Calculated properties

| Compound | Space group | Case | Theory | Remark | Work function [eV] |
|---|---|---|---|---|---|
| (001)-oriented Zr5Te4 surface | I4/m | 5.7 Å thick | r²SCAN+SOC | - | 3.65 |
| (110)-oriented Zr3CAs surface | Cmcm | 13.3 Å thick | HSE06 | - | 3.44 |
| V5GaGe2 | I4/mcm | (101) surface, 4.3 Å film | PBEsol | - | 4.19 |
| Mn3Sn2 | R-3m | (10-11) surface, 8.9 Å film | PBEsol | not the ground state; doubtful | 4.62 |
| (010)-oriented Ti2AgAl3 surface | Cmmm | 18.6 Å thick | r2SCAN | - | 4.22 |
| VPt7 | I4/mmm | (100) surface, 7.8 Å film | LDA | - | 5.47 |
| (111)-oriented CmPd3 surface | Pm-3m | 4.7 Å thick | HSE06 | not the ground state; doubtful | 3.81 |
| SrZn2InGa | I4mm | (100) surface, 6.6 Å film | LDA | - | 3.27 |